Calculated properties

solid Pb(C9H16NS2)2 (C9H16NS2 has SMILES CCN(C(=S)[S-])C1CCCCC1), molecular crystal, SG P-1, 2 f.u./primitive cell by rev-vdW-DF2 (remark: this method missed its lab check on differences between like compounds; this functional's sublimation energies depend on the pseudopotentials) => E_sub (no ZPE or thermal corrections) 200.3 kJ/mol, sublimation enthalpy ΔH_sub at 298 K 198.0 kJ/mol, E_coh (relative to isolated molecules at the in-crystal geometry) 219.7 kJ/mol, single-molecule energy change on optimisation in vacuo from the solid-state geometry -19.4 kJ/mol
an adatom of Pd on free-standing monolayer GaS by rev-vdW-DF2 (remark: the same atoms are lower as another defect; such values missed their lab check) => (0/-1) thermodynamic transition level above the valence band edge 2.24 eV, (0/-1) thermodynamic transition level below the conduction band edge 0.19 eV, charge-state transition energy E(0/-1) on the absolute vacuum scale -4.20 eV
monoclinic hafnium oxide, sulfur on the oxygen site neighboring niobium on the hafnium site, charge 0, spin 1/2, on the O site with 3 Hf at a mean 2.08 Å, about C1 symmetry, nucleus: Hf with 7 O at 2.04 to 2.25 Å, 3.35 Å from the atom with the most spin by hybrid DFT (HSE06) (remark: hardly checked against measurements for such a metal; the isotropic part lacks core polarization) => hafnium-177 hyperfine interaction tensor eigenvalue closest to zero 14.8 MHz, hafnium-177 hyperfine interaction tensor eigenvalue with the middle absolute value 15.7 MHz, principal component of A(¹⁷⁷Hf) with the largest absolute value 16.1 MHz
pristine monoclinic ZrO2(-111), surface Zr atom (bonded to 6 O, and to Cl of the adsorbate; 1.3 Å below the adsorbate-free surface's top heavy atom; one of 4 alike) beside reacted WCl6 (split into Cl5W (on O and Zr) and Cl (on Zr)), surface coverage 0.75 nm⁻² by r2SCAN ΔSCF on r2SCAN+rVV10 geometries (remark: its lab check passed, but had no case like this; other products may be lower; less sure for a transition metal in a compound) => XPS chemical shift of Zr 3d5/2 from the substrate component 0.00 eV, initial-state contribution to the substrate-referenced zirconium 3d5/2 binding-energy shift 0.02 eV, final-state (screening) contribution to the Zr 3d5/2 binding energy shift from the substrate line -0.02 eV
amorphous In-Ga-Zn oxide (In:Ga:Zn = 3:2:1), metal atom (of those within 4 Å) whose 1s level changes most at interstitial H (charge +1) by LAK on r2SCAN geometries (remark: such values missed their lab check, which had only other elements; a learned potential made the glass; some sites include a lasting rearrangement of the glass) => average magnitude of C_Q = e²qQ/h for ¹¹⁵In over 12 sites where the species is In 254 MHz, smallest ¹¹⁵In NMR quadrupolar coupling magnitude C_Q among 12 sites where the atom in question is indium 106 MHz, highest absolute value of C_Q(¹¹⁵In) across 12 sites occupied by indium 403 MHz, 1σ scatter of absolute ¹¹⁵In C_Q values over 12 sites occupied by In 93 MHz
niobium trialuminide (NbAl3) (I4/mmm, no. 139), one P atom captured by the Nb monovacancy, phosphorus with 8 Al in its first coordination shell by DFT (r2SCAN) (remark: rough, from a coarse k-mesh) => Ω_rel 5.5 Å3
amorphous oxide of In and Ga in the atomic ratio 1:2, O atom (bonded to 3 Ga; 3.50 Å from the defect) at interstitial H (charge -1; as a hydroxyl; nearest metals Ga at 2.5 Å, Ga at 2.6 Å, In at 2.8 Å, In at 3.0 Å and In at 3.1 Å) by DFT (r2SCAN) (remark: such values missed their lab check; a learned potential made the glass; metals trap two of the electrons, and in HSE06 such forms are almost never as stable as charge +1; includes a lasting rearrangement of the glass) => ¹⁷O C_Q 5.77 MHz, EFG asymmetry parameter η 0.65
gas-phase ion-pair formation e⁻ + SiF3(NMe2) → SiF3⁻ + NMe2⁺ (rearranged) + e⁻ by B2GP-PLYP-D3(BJ)//ωB97X-D3(BJ) (remark: not checked against measurements) => thermochemical threshold Eth(0 K) 7.92 eV
α-quartz SiO2(0001) with a geminal silanol density of 9.7 nm⁻², etch step (*O)SiF3 + H(g) → *OH + SiF3(g) (H• breaking the last Si-O back bond, from the O side; once the site has reacted with 1 HF), 1.44 nm² supercell by r2SCAN+rVV10 => interatomic distance between the newly bonded O and H atoms in the product 0.98 angstrom
amorphous In-Ga-Zn-O (In:Ga:Zn = 2:3:1), O atom (bonded to 1 In and 2 Ga; to 1 In and 3 Ga without the defect; 2.60 Å from the defect) at an O vacancy holding one H (charge -1; as H on metal; the missing O was bonded to 1 In, 2 Ga and 1 Zn; nearest metals Zn at 1.6 Å, Ga at 2.0 Å, Ga at 2.1 Å, In at 2.5 Å and Ga at 2.9 Å) by HSE06 on r2SCAN geometries (remark: such values missed their lab check; a learned potential made the glass; it may ionize in a larger cell; metals trap two of the electrons, and in HSE06 such forms are almost never as stable as charge +1) => ¹⁷O C_Q -5.10 MHz
ScAl7N8 (scandium aluminum nitride) (Cm, no. 8), gold on the aluminum site, chemically ordered alloy, 2a site, 4 N neighbors, mean bond length 1.91 Å by r2SCAN with HSE06 band edges (remark: spin-orbit coupling matters here, and is left out; less sure for a partly filled d or f shell; the host's gap may be too narrow) => (+1/0) thermodynamic transition level above the valence band edge 1.40 eV, (+1/0) thermodynamic transition level below the conduction band edge 3.95 eV, (0/-1) thermodynamic transition level above the valence band edge 2.10 eV, (0/-1) thermodynamic transition level below the conduction band edge 3.24 eV, (-1/-2) thermodynamic transition level above the valence band edge 2.67 eV, (-1/-2) thermodynamic transition level below the conduction band edge 2.68 eV
freestanding ZrO2 membrane with (001) faces and 6 cation layers, derived from the monoclinic P21/c polymorph, p(2×1), clean surfaces, 2 substitutional Lu at Zr sites with 1 O vacancy per 54 Å² cell, dopants in the middle of the film by r2SCAN+rVV10 (remark: not checked against measurements; the doped film is only metastable) => average bond-vector change from doping in the 1-from-surface cation layer, both-face mean 0.16 angstrom, average bond-vector change from doping in the 2-from-surface cation layer, both-face mean 0.29 angstrom, average bond-vector change from doping in the 3-from-surface cation layer, both-face mean 0.45 angstrom
cubic yttrium oxide, antimony on the yttrium site, charge +1, spin 1/2, on the Y site with 6 O at a mean 2.28 Å, about C3 symmetry, nucleus: Y with 6 O at 2.23 to 2.40 Å, 3.52 Å from the atom with the most spin, mean of 3 alike by hybrid DFT (HSE06) (remark: this charge is never the stable one; the isotropic part lacks core polarization) => ⁸⁹Y hyperfine A-tensor eigenvalue of smallest magnitude -1.67 MHz, ⁸⁹Y HFC principal value (middle in magnitude) -1.79 MHz, ⁸⁹Y principal hyperfine coupling constant (largest in magnitude) -2.21 MHz
ZnTe (F-43m) with Al on 3.12% of the Zn sites (5.6×10²⁰ cm⁻³), periodic array of neutral dopants, at the undoped r2SCAN+rVV10 lattice, no spin-orbit coupling by LAK on r2SCAN geometries (remark: not checked against measurements) => position of the L conduction-band minimum relative to Ec before doping 0.255 eV, shift of the L-point conduction band valley relative to EC after doping 0.009 eV
interstitial O near the a-HfO2/a-InGaZnO4 interface, in a-InGaZnO4, 0.7 Å from interface 1, nearest neighbours 1 In + 1 O (q = +1) and 1 Ga + 1 In + 1 Zn (q = -2) by TASK (remark: one site in one model; the glass itself may hold the carrier; includes a wider rearrangement of the stack; the defect moves or rebonds away from this site; not converged with the cell's size; its depth differs with its charge; the same calculation in HSE06 missed its lab check) => 0/-2 CTL referenced to the VBM of amorphous InGaZnO4 1.67 eV
titanium monosilicide (TiSi) (Pnma, no. 62), tantalum on the titanium site, chemical potentials bounded by the elemental phases or spontaneous vacancy formation, competing compounds not considered by RPBE on r2SCAN geometries (remark: not checked against measurements) => solution energy of Ta under Ti-rich conditions, relative to bulk Ta 0.49 eV, solution energy of Ta under Si-rich conditions, relative to bulk Ta -0.99 eV
P-4m2 InAlP2 doped with 1.4×10²¹ cm⁻³ Mg (12.5% of the Al sites), ordered alloy, periodically repeated neutral dopants, lattice constants fixed at the undoped r2SCAN values, no SOC by LAK on r2SCAN geometries (remark: not checked against measurements) => Fermi-surface band velocity as a fraction of the undoped band's, corrected for folding by the dopant superlattice 0.95, spectral weight of the unfolded band at the Fermi surface 80 %, site-projected band weight on Mg (Fermi surface) 0.9 %, contribution of the replaced host atom to the band at the Fermi surface before doping 0.7 %
TiO2(101) (anatase, clean surface), N atom (bonded to 2 N, and to Ti of the surface) of intact adsorbed benzotriazole, surface coverage 0.86 nm⁻² by r2SCAN+rVV10 => lower end of the N–N bond-length range 1.29 angstrom, largest bond length d(N–N) 1.35 angstrom, length of the N-Ti bond to the substrate 2.28 angstrom, height relative to the topmost heavy atom of the surface before adsorption 1.4 angstrom
single Ru adatom on monolayer h-BN under 1.5% of biaxial tension by DFT (PBEsol) (remark: the same calculation in r2SCAN+rVV10 missed its lab check on metal adatoms) => energy change on adsorbing an isolated atom on the surface (negative if bound) -1.773 eV
reaction Ti(N(CH3)2)2Cl2* → Ti(CH3NCH2)(N(CH3)2)Cl2* + H* on Al-terminated γ-TiAl(110) precovered with 3.7 N(CH3)2 per nm², 1.37 nm² surface supercell by rev-vdW-DF2 (remark: this method missed its lab check on clean surfaces' barriers; the program warned about an electronic state; no saddle was found on the path; it binds differently on the clean surface) => change in energy of the proposed path's highest point on going from the clean to the covered surface, both measured from the gas 2.08 eV
uncovered (0001) face of cobalt, F atom (bonded to W) of intact adsorbed WF6, surface coverage 1.19 nm⁻² by r2SCAN ΔSCF on r2SCAN+rVV10 geometries (remark: its lab check passed, but had no case like this; partly dissociated, with a bond stretched by over 18%) => F 1s binding energy (referenced to the Fermi level, calibrated to one measured line) 683.67 eV
molybdenum monocarbide (MoC) (P-6m2, no. 187), vacancy-mediated gallium diffusion, occupying the Mo lattice site, associated with a missing Mo atom by optB86b-vdW on r2SCAN geometries (remark: the same calculation in r2SCAN missed its lab check) => activation energy of diffusion at a fixed vacancy concentration 2.32 eV
nickel (Ni) (Fm-3m, no. 225), close-packed step with a triangular microfacet (type B) between (111) terraces, vicinal model: unreconstructed (221), single-height steps, terrace width = 7.1 Å by DFT (PBEsol) (remark: such dipoles came out smaller than the few measured ones) => step dipole per period along the edge (positive values lower the work function) 0.164 D
rutile SnO2 (P42/mnm), vacancy of Sn, net spin 2 μB at charge -2 and 1 μB at charge -3 by DD-r2SCAN (remark: one charge is never the lowest (negative U)) => configuration coordinate displacement ΔQ for the -2/-3 transition 3.04 amu^½ Å, peak atomic displacement for the -2/-3 charge-state pair 0.19 angstrom